DFT results

PdNiGeSi (Pmn21, #31) by LDA -> DOS near E_F (about ±0.2 eV) 0.263 states/eV per atom
TiTaC2 (Pmmn, #59), +3% shear strain between [001] and [100] by PBEsol -> DOS near E_F (about ±0.2 eV) 0.300 states/eV per atom, strain energy 7.948 meV/atom, shearing stress 8.007 GPa
Ni4AgCuSn2 (R-3m) by PBE -> DOS near E_F (about ±0.2 eV) 0.521 states/eV per atom
B2 AgZn by LDA -> DOS near E_F (about ±0.2 eV) 0.244 states/eV per atom, Fermi-surface average of v_F 14.65 10⁵ m/s
PdNi3 (Cmmm, #65), +1% uniaxial strain along [001] by r2SCAN -> DOS near E_F (about ±0.2 eV) 0.854 states/eV per atom, spin polarisation of the electronic states near the Fermi level -64.96 %, highest spin moment of any atom 0.897 Bohr magnetons
WGe (Pmma, #51) by PBEsol -> DOS near E_F (about ±0.2 eV) 0.928 states/eV per atom, unscreened plasma energy averaged over polarisation directions 6.956 eV, orientationally averaged ρλ figure of merit 6.177 10⁻¹⁶ Ω m²
Ag6AlSn (Pmm2, #25) by r2SCAN+rVV10 -> DOS near E_F (about ±0.2 eV) 0.277 states/eV per atom
VZr (Pm-3m, #221) by PBE (remark: not the ground state) -> DOS near E_F (about ±0.2 eV) 1.368 states/eV per atom, Fermi-surface average of v_F 3.463 10⁵ m/s, spin polarisation of the electronic states near the Fermi level -20.79 %, highest spin moment of any atom 1.501 Bohr magnetons
MoRu9 (P-6m2, #187), -1.5% biaxial strain in the (0001) plane by r2SCAN -> DOS near E_F (about ±0.2 eV) 0.810 states/eV per atom, mean in-plane stress σ_∥ (positive = tensile) -11.03 GPa
PtLiSb3 (I4mm) by PBE+D3(BJ) -> DOS near E_F (about ±0.2 eV) 0.485 states/eV per atom
Heusler MnCo2Si (Fm-3m), on the lattice of MnCo2Ge by PW91 -> DOS near E_F (about ±0.2 eV) 0.312 states/eV per atom, Fermi-surface average of v_F 5.111 10⁵ m/s, spin polarisation of the electronic states near the Fermi level 99.38 %, highest spin moment of any atom 3.114 Bohr magnetons [experimental value: unstrained MnCo2Si (L21, Fm-3m): ordered moment 3.6 μB (for Mn)]
Si2CGe (P-4m2, #115) by PW91 -> DOS near E_F (about ±0.2 eV) 0.198 states/eV per atom, Fermi-surface average of v_F 4.792 10⁵ m/s
ZrNiSi2 (Pmn21, #31), +1.6% biaxial strain in the (001) plane, other dimensions held by PBE -> DOS near E_F (about ±0.2 eV) 0.295 states/eV per atom, strain energy 7.888 meV/atom, mean in-plane stress σ_∥ (positive = tensile) 5.481 GPa
Zr (Ibam, #72) by PBE -> DOS near E_F (about ±0.2 eV) 1.096 states/eV per atom, structural energy difference ΔE relative to the bcc phase -66.67 meV/atom
Li2TiMoO4 (P-6m2), on the lattice of Li2HfMoO4 by PBEsol -> DOS near E_F (about ±0.2 eV) 0.663 states/eV per atom, spin polarisation of the electronic states near the Fermi level -23.69 %
NiAs-type MoN (P63/mmc), +1.5% uniaxial strain along [1-100], other dimensions held by PW91 -> DOS near E_F (about ±0.2 eV) 0.471 states/eV per atom, Fermi-surface average of v_F 6.869 10⁵ m/s
Pt2AgZn (Pmmm), +1% biaxial strain in the (100) plane by WC -> DOS near E_F (about ±0.2 eV) 0.354 states/eV per atom, Fermi-surface average of v_F 7.837 10⁵ m/s
Zr3VC4 (Pm-3m), +2% biaxial strain in the (110) plane by r2SCAN -> DOS near E_F (about ±0.2 eV) 0.335 states/eV per atom, strain energy 15.43 meV/atom, mean in-plane stress σ_∥ (positive = tensile) 9.886 GPa
Ti2CN (R-3m, #166) by LDA -> DOS near E_F (about ±0.2 eV) 0.344 states/eV per atom
TiMo (R-3m, #166) by optB88-vdW -> DOS near E_F (about ±0.2 eV) 1.266 states/eV per atom, Fermi-surface average of v_F 4.043 10⁵ m/s, relative energy E_rel (reference: Cmmm structure) 249.0 meV/atom
HfNbO4 (P-4m2) by LDA -> DOS near E_F (about ±0.2 eV) 0.631 states/eV per atom
P4S3Se3 (Cm, #8), -2.4% biaxial strain in the (001) plane by PBE+D3(BJ) (remark: doubtful) -> DOS near E_F (about ±0.2 eV) 0.072 states/eV per atom
Cs2TlNiF6 (Fm-3m), at 5 GPa by RPBE -> DOS near E_F (about ±0.2 eV) 0.350 states/eV per atom, spin polarisation of the electronic states near the Fermi level -63.46 %, highest spin moment of any atom 1.406 Bohr magnetons
InVP2Br2 (P-6m2, #187) by LDA -> DOS near E_F (about ±0.2 eV) 0.574 states/eV per atom
rutile NbO2 by r2SCAN -> DOS near E_F (about ±0.2 eV) 0.492 states/eV per atom
half-Heusler DyPtBi by r2SCAN -> DOS near E_F (about ±0.2 eV) 2.519 states/eV per atom, Fermi-surface average of v_F 0.498 10⁵ m/s, spin polarisation of the electronic states near the Fermi level -94.62 %, modulus of rigidity (Hill average) 43.57 GPa, E_VRH 109.8 GPa, C11 124.6 GPa
MgCu2N2 (P-3m1, #164) by PBE+D3 -> DOS near E_F (about ±0.2 eV) 0.675 states/eV per atom
PtCu4 (R-3m, #166), +1.5% biaxial strain in the (0001) plane by WC -> DOS near E_F (about ±0.2 eV) 0.337 states/eV per atom, mean in-plane stress σ_∥ (positive = tensile) 5.027 GPa
hexagonal close-packed Ru, +3% biaxial strain in the (10-10) plane by PBE -> DOS near E_F (about ±0.2 eV) 0.898 states/eV per atom, Fermi-surface average of v_F 6.177 10⁵ m/s, strain energy 45.72 meV/atom, mean in-plane stress σ_∥ (positive = tensile) 17.22 GPa
Fe2PtNi (P3m1, #156), on the lattice of Ru2PtNi by PBE -> DOS near E_F (about ±0.2 eV) 1.151 states/eV per atom, Fermi-surface average of v_F 2.631 10⁵ m/s, spin polarisation of the electronic states near the Fermi level -67.46 %, highest spin moment of any atom 2.871 Bohr magnetons, unscreened plasma energy averaged over polarisation directions 5.608 eV, free-carrier plasma energy in the ab plane 6.170 eV
BaCaNb2O6 (P4/mmm, #123), on the lattice of SrCaNb2O6 by optB86b-vdW (remark: doubtful) -> DOS near E_F (about ±0.2 eV) 0.241 states/eV per atom
rock-salt LaTe (Fm-3m) by AM05 -> DOS near E_F (about ±0.2 eV) 0.702 states/eV per atom, Fermi-surface average of v_F 6.284 10⁵ m/s